Calculated properties

r²SCAN predicts that SrCu2Ga (R-3m) (wavelength: 497, thickness: 10) has a difference in reflectivity between polarization directions at a wavelength of 497 nm of 28 points.